Computed values

Ni3ZnGa3Sn in R-3m / DFT (r2SCAN) / mass density: 7.92 g cm⁻³ / E_compound − E_competing phases: 50 meV per atom / atomization energy per atom: 3.69 eV per atom / total DOS at the Fermi energy: 0.36 per eV per atom